DFT results

Crystal & Space group & Case & Theory & Longitudinal modulus, as AMSET was given it [GPa] \\
\hline
AuGaTeS & Cc & - & strained cells' stresses (r2SCAN+rVV10) & 55 \\
chalcopyrite LiGaSe$_{2}$ & - & - & strained cells' stresses (r2SCAN+rVV10) & 67 \\
KTlBr4 & Pnna & - & strained cells' stresses (r2SCAN+rVV10) & 22 \\
Ba$_{3}$BiBO$_{3}$ & P6$_{3}$/mmc, hexagonal & - & strained cells' stresses (r2SCAN+rVV10) & 87 \\
Ba2YGaTe5 & Cmc21 & - & strained cells' stresses (r2SCAN+rVV10) & 55 \\
BiScSe3 & P21/m & - & strained cells' stresses (r2SCAN+rVV10) & 64 \\
CuAlTe$_{2}$ & I$\bar{4}$2d, tetragonal & temperature: 900, bands: hse06, carriers: electrons, doping: 19 & strained cells' stresses (r2SCAN) & 92 \\
ordered In$_{0.875}$Al$_{0.125}$P & F$\bar{4}$3m, cubic & - & strained cells' stresses (r2SCAN+rVV10) & 120 \\
YCu$_{2}$ScTe$_{4}$ & P2/m, monoclinic & - & strained cells' stresses (r2SCAN+rVV10) & 84 \\
MgCdZn2Te4 & I-4 & temperature: 900, bands: hse06, carriers: electrons, doping: 19 & strained cells' stresses (r2SCAN+rVV10) & 70 \\
BaSn$_{3}$S$_{4}$ & Pm, monoclinic & - & strained cells' stresses (r2SCAN+rVV10) & 70 \\
CsCd$_{4}$P$_{3}$ & P4/mmm, tetragonal & - & strained cells' stresses (r2SCAN+rVV10) & 63 \\
K$_{2}$PdSe$_{2}$ & Immm, orthorhombic & - & strained cells' stresses (r2SCAN+rVV10) & 58 \\
Cu$_{2}$InGaS$_{4}$ & I$\bar{4}$, tetragonal & - & strained cells' stresses (r2SCAN) & 120 \\
Ag$_{2}$ZnSiO$_{4}$ & Pc, monoclinic & - & strained cells' stresses (r2SCAN) & 138 \\
ordered In$_{0.75}$Al$_{0.25}$P & I$\bar{4}$2m, tetragonal & temperature: 900, bands: hse06, carriers: holes, doping: 19 & strained cells' stresses (r2SCAN+rVV10) & 126 \\